{"formula": "Al(C2H5)(acac) adsorbed on Al-terminated RuAl(100)", "case": "acac: acetylacetonate", "xc": "rev-vdW-DF2", "nearest-neighbour distance from adsorbate Al to surface Al [Å]": 2.61, "d_min(Al–Ru), adsorbate Al to surface Ru [Å]": 2.71, "d_min(C–Al), adsorbate C to surface Al [Å]": 2.20, "d_min(O–Al), adsorbate O to surface Al [Å]": 1.86, "aluminum–carbon bond length in the adsorbate [Å]": 1.98, "maximum C-C bond length within the adsorbate [Å]": 1.54}
{"formula": "AlCp adsorbed on Al/Sc-terminated Al3Sc(111)", "xc": "rev-vdW-DF2", "nearest-neighbour distance from adsorbate Al to surface Al [Å]": 2.67, "largest Al-C bond length inside the adsorbate [Å]": 2.32, "maximum C-C bond length within the adsorbate [Å]": 1.43}
{"formula": "atomic Al adsorbed on Al/Ni-terminated NiAl(110) precovered with 12.8 Al per nm²", "case": "cell cross-section 0.94 nm^2", "xc": "rev-vdW-DF2", "nearest-neighbour distance from adsorbate Al to surface Al [Å]": 2.66}
{"formula": "AlCl2I on the Al-terminated (001) surface of θ-phase CuAl2", "xc": "rev-vdW-DF2", "nearest-neighbour distance from adsorbate Al to surface Al [Å]": 2.55, "d_min(Cl–Al), adsorbate Cl to surface Al [Å]": 2.41, "d_min(I–Al), adsorbate I to surface Al [Å]": 2.80, "largest Al-Cl bond length inside the adsorbate [Å]": 2.33, "aluminum–iodine bond length in the adsorbate [Å]": 2.74}
{"formula": "Al(C2H5)3* on Al-terminated Al3Ta(110)", "xc": "rev-vdW-DF2", "remark": "some starts fell apart, so it may be short-lived", "nearest-neighbour distance from adsorbate Al to surface Al [Å]": 2.60, "d_min(Al–Ta), adsorbate Al to surface Ta [Å]": 2.78, "d_min(C–Al), adsorbate C to surface Al [Å]": 2.13, "largest Al-C bond length inside the adsorbate [Å]": 2.46, "maximum C-C bond length within the adsorbate [Å]": 1.54}
{"formula": "Al(CH3)F2 adsorbed at the Al-terminated γ-TiAl(110) surface", "xc": "rev-vdW-DF2", "nearest-neighbour distance from adsorbate Al to surface Al [Å]": 2.82, "d_min(Al–Ti), adsorbate Al to surface Ti [Å]": 2.86, "d_min(F–Al), adsorbate F to surface Al [Å]": 1.88, "aluminum–carbon bond length in the adsorbate [Å]": 1.96, "carbon–hydrogen bond length in the adsorbate [Å]": 1.10, "aluminum–fluorine bond length in the adsorbate [Å]": 1.86}
{"formula": "AlH(N(CH3)2)2 adsorbed on Al-terminated Al3Ti(110)", "xc": "rev-vdW-DF2", "nearest-neighbour distance from adsorbate Al to surface Al [Å]": 2.61, "d_min(Al–Ti), adsorbate Al to surface Ti [Å]": 2.68, "d_min(N–Al), adsorbate N to surface Al [Å]": 2.10, "d_min(H–Al), adsorbate H to surface Al [Å]": 1.77, "largest Al-N bond length inside the adsorbate [Å]": 1.97, "carbon–nitrogen bond length in the adsorbate [Å]": 1.48}